Calculated properties

Calculations on the WZr/ZrO2 interface with r2SCAN with HSE06 band edges (remark: a learned potential made the glass; doubtful) yield a p-type barrier height of 4.18 eV.

Calculations on P4/mmm TiAl(110) grown on Fm-3m Co2MnSi(110) with r2SCAN+rVV10 yield an interfacial work of separation of 3.70 J m-2, a shortest distance across the interface of 2.44 Å and a work function difference (TiAl minus Co2MnSi) of -0.61 eV.

Calculations on a CoSi2 contact to diamond(111) with r2SCAN yield an interface energy per unit area of 3.42 J m-2.

With r2SCAN+rVV10 with HSE06 band edges, we obtain for Fm-3m PbTe(110) on Pm-3m KMgH3(110) a valence band offset (PbTe relative to KMgH3) of 1.82 eV.

Calculations on F-43m BeTe(110) on P-4m2 AlInAs2(100) [zincblende (110)], fit 2 with r2SCAN+rVV10 (remark: not checked against measurements) yield a valence band offset (BeTe relative to AlInAs2) of -0.15 eV and a conduction band offset (BeTe relative to AlInAs2) of 0.75 eV.

Calculations on F-43m YNiSb(110) grown on F-43m GaN(110) with r2SCAN+rVV10 yield an interfacial work of separation of 1.98 J m-2, a shortest distance across the interface of 2.06 Å and a dipole potential step across the interface of -0.85 eV.

Calculations on Pnma CaSc2O4(100) grown on C2/m Ga2O3(100) with r2SCAN+rVV10 yield an interfacial work of separation of 1.11 J m-2, a shortest distance across the interface of 1.97 Å and a dipole potential step across the interface of -1.55 eV.

Calculations on PtGe2 on Ga2AsP(001) with r2SCAN yield an interface energy per unit area of 0.88 J m-2.

Calculations on Cmcm YGe(001) on Fm-3m KCl(100) with r2SCAN+rVV10 with HSE06 band edges (remark: this method failed a lab check: a barrier's change between two metals on one substrate) yield an n-type barrier height of 1.07 eV and a p-type barrier height of 5.53 eV.

Calculations on F-43m SiGe(110) on Fd-3m Si(110) with r2SCAN+rVV10 (remark: not checked against measurements) yield a valence band offset (SiGe relative to Si) of 0.42 eV and a conduction band offset (SiGe relative to Si) of 0.36 eV. In experiments on the interface of Si with Si0.5Ge0.5, the valence band offset is 360 meV, or 0.36 eV (Si0.5Ge0.5's edge is the higher, film, strained, on unstrained Si (y = 0), error 60 meV, in situ x-ray photoemission) and the conduction band offset is 60 meV (in size, film, 298 K, superlattice layers thicker than critical thickness, approximate, I-V transport).

Calculations on amorphous Zr0.6Sn0.4O2 on 3C-SiC with r2SCAN with hybrid band edges (remark: a learned potential made the glass; this method failed its lab check) yield a conduction-edge offset (Zr0.6Sn0.4O2 relative to 3C-SiC) of 0.637 eV and a valence-edge offset (barrier for holes) of 1.774 eV.

With r2SCAN with hybrid band edges, we obtain for the InP/BaTiO3 interface (remark: a learned potential made the glass; this method failed its lab check) a conduction-edge offset (BaTiO3 relative to InP) of 2.608 eV and a valence-edge offset (barrier for holes) of 1.951 eV.

Calculations on the 2D heterostructure SnSe2/W0.75Mo0.25S2 with r2SCAN+rVV10 yield an areal binding energy of 15.11 meV/Å^2, an interfacial distance of 3.449 Å and an interlayer dipole step of -0.009 eV.

Calculations on P63/mmc CrSb(0001) grown on R-3m RbLuSe2(0001) with r2SCAN+rVV10 yield a shortest distance across the interface of 3.79 Å and a dipole potential step across the interface of 3.07 eV.

Calculations on Fe(110) on Si-ended La2SiO5(010) (X1 oxyorthosilicate structure) with r2SCAN+rVV10 yield a film–substrate separation of 1.75 Å.

With r2SCAN, we obtain for a Ti3Ga contact to Si(001) an interface energy per unit area of 0.14 J m-2.

With r2SCAN+rVV10 with HSE06 band edges, we obtain for Fm-3m Mg2Si(111) covered by P63mc MoN(10-11) (remark: this method failed a lab check: a barrier's change between two metals on one substrate) an n-type barrier height of -0.04 eV and a p-type barrier height of 0.57 eV.

Calculations on BaPt on amorphous ZrO2 with r2SCAN (remark: a learned potential made the glass) yield a Φm of the separated electrode of 2.294 eV and a W_sep (unrelaxed) of 1.873 J m-2.

Calculations on R3m NiS(11-20) grown on Pnna GeAsSe(001) with r2SCAN+rVV10 yield a shortest distance across the interface of 3.35 Å and a dipole potential step across the interface of 0.35 eV.

With r2SCAN with HSE06 band edges, we obtain for a Sc5Si3 contact to Si(111), with segregated As (remark: this method failed its lab check) an n-type barrier height of 0.19 eV and a p-type barrier height of 0.93 eV.

With r2SCAN+rVV10, we obtain for P63/mmc Zr(0001) grown on P63/mmc BN(0001) (remark: this method failed a lab check: work of separation) an interfacial work of separation of 0.72 J m-2.

With r2SCAN+rVV10, we obtain for monolayer α-In2Se3 (tetrahedral In down) on a TaC(100) electrode a Wad (unrelaxed) of 0.519 J m-2, a vertical separation dz at the interface of 3.107 Å, a work function Φ of the contact of 3.597 eV and a change in vacuum level upon adsorption of the 2D material of 1.726 eV.

With a dielectric-dependent hybrid with spin–orbit coupling, we obtain for the Pb0.5Ca0.5SnO3–LaGaO3 heterointerface (substrate: BaTiO3(001)) (remark: this method failed a lab check: barrier for electrons) a conduction band offset (LaGaO3 relative to Pb0.5Ca0.5SnO3) of 1.243 eV.

With r2SCAN+rVV10, we obtain for the ZrC(001)/Tl(0001) interface an interfacial work of separation of 1.17 J m-2, a Wad (capped at 2γ_metal) of 0.94 J m-2, a Young–Dupré contact angle of 0 deg and a film–substrate separation of 2.66 Å.